DFT results

Q: What does DFT-PBE give for ordered Ga$_{1.5}$Al$_{0.5}$O$_3$ (space group R3)?
A: The formation energy is -2.1 eV per atom.